crystal	system	theory	remark	result
Al(C2H5)3 adsorbed on the Al-terminated Al3Ta(110) surface pre-covered by 17.9 Ta nm⁻²	1.4 nm² of surface per periodic cell	RPBE//rev-vdW-DF2	the same calculation in rev-vdW-DF2 missed its lab check on clean surfaces; an adsorbed state may be short-lived; it may split as it lands	adsorbate binding energy (negative = attractive) -1.38 eV
pyridine adsorbed on bare anatase TiO2(001)	molecularly adsorbed at 0.78 per nm²	rev-vdW-DF2//r²SCAN+rVV10	the real surface's reconstruction is left out; the surface is metastable, as it has a lower form; a bond of the surface opens	electronic adsorption energy ΔE_ads, exothermic negative -1.39 eV